Calculated properties

With HSE06 on r²SCAN geometries, we obtain for Zn2SnO4 (P4122), with 6.25% of Zn replaced by Ti (1.5 × 10^21 cm^-3) (periodic array of neutral dopants, site beside 6 O, at the undoped r2SCAN lattice, site symmetry 2, no spin-orbit coupling) (remark: not checked against measurements) a band velocity relative to the undoped band's (corrected for the array's band folding, at the Fermi surface) of 1, a spectral weight kept by the unfolded band (at the Fermi surface) of 98 %, a share of the band on Ti (at the Fermi surface) of 1.2 % and a share of the band on the replaced atom before doping (at the Fermi surface) of 1.1 %.